Computed values

LAK with a full core hole on r2SCAN geometries gives an O atom (of a hydroxyl; neighbours Zn at 2.04 Å (which has 5 O), Zn at 2.05 Å (4 O), In at 2.14 Å (5 O); H at 0.991 Å; 0.99 Å from the defect) at interstitial H (charge +1; as a hydroxyl; nearest metals In at 2.5 Å, Zn at 2.5 Å, Zn at 2.5 Å, Zn at 2.7 Å and In at 2.8 Å) in a-InGaZnO (In:Ga:Zn = 1:1:4) (broadening = 1 eV, energy calibrated to expt. ZnO peak) (remark: not checked against measurements; a learned potential made the glass; includes a lasting rearrangement of the glass) an oxygen K-edge photoabsorption cross section at peak 1 of 2 of 1.27 Mb and a maximum cross-section σ$_{max}$ of O K-edge absorption peak 2 of 2 of 1.27 Mb.
GGA-PBEsol gives wurtzite Al$_{0.67}$Sc$_{0.33}$N co-doped with Zn (4.17% of cation sites) and Hf (4.17% of cation sites) (stress-free, Al$_{28}$Sc$_{16}$Hf$_{2}$Zn$_{2}$N$_{48}$ SQS supercell, one configuration) a piezoelectrically stiffened longitudinal sound velocity along the c axis of 7.68 km/s.
r2SCAN+rVV10 predicts that 3-atom Al cluster on the Rh(111) surface (lowest-energy structure found, unreacted with the surface) (remark: this method missed its lab check; the slab's magnetism may be an artefact) has a −E$_{form}$ per atom of the adsorbed cluster, relative to isolated adatoms (positive = stable) of 0.15 eV, an E_(N−1) + E$_{1}$ − E$_{N}$ (adsorbed clusters and isolated adatom) of 0.39 eV, an energy per metal atom referenced to the bulk phase of the metal of -1.16 eV and an E$_{b}$/n relative to isolated gas-phase atoms (positive = bound) of 4.90 eV.
GGA-PBEsol predicts that anatase TiO2 with 1 Sr for Ti and 2 interstitial H in 8 formula units (lowest arrangement found, stress-free, space group P2, the ideal anatase cell's axes a ≤ b, single domain at 0 K and fixed strain) (remark: the same calculation in r2SCAN+rVV10 missed its lab check) has a ΔD/(ε$_{0}$ ΔE) along b between E = ±1 MV/cm of 36.7, a field-induced polarization at 1 MV/cm along the b axis, for the stiffer field polarity of 3.15 μC cm⁻², an energy-storage density W at E = 1 MV/cm (E ∥ b, stiffer polarity) of 1.57 J/cm³, a ΔP$_{b}$ from 0 to 1 MV/cm (E ∥ b, softer sense) of 3.17 μC cm⁻² and an energy storage density at 1 MV/cm along b, in the softer direction of 1.58 J/cm³.